Simulation summary

rev-vdW-DF2//PBE0-D3(BJ) predicts that the gas-phase reaction Ta((CH3)3CN)(N(CH3)2)3 → TaH((CH3)3CN)(N(CH3)2)2 + CH3NCH2 (remark: not checked against measurements) has a ΔH_298K of reaction of 175.0 kJ mol⁻¹.